First-principles data

r2SCAN+rVV10 predicts that a Cl atom (bonded to 3 Pt of the surface; one of 2 alike) of the adsorbed product of the step WCl4* → WCl3* + Cl* (earlier: WCl5 dissociates at its bond to Cl) on clean Pt(111) (0.94 nm⁻² coverage) (remark: the program warned about the relaxation's electronic state; the product may have lower forms) has a d_min(Cl_ads–Pt_surf) of 2.46 Å, a maximum Cl–Pt bond distance to the substrate of 2.50 Å and a height relative to the topmost heavy atom of the surface before adsorption of 1.8 Å.